DFT results

Q: What does r2SCAN+rVV10 give for a C atom (in a molecule with no bond to the surface; bonded to 3 H and C; 3.2 Å above the adsorbate-free surface's top heavy atom; one of 2 alike) of intact adsorbed GaEt3 on amorphous SiO2 with 4.1 OH groups/nm² (surface concentration Γ = 0.69 nm⁻²) (remark: one small patch, and a learned potential made the glass; the surface is metastable, as it has a lower form)?
A: The bonded C–H distance is 1.09 Å and the bond length d(C-C) is 1.53 Å.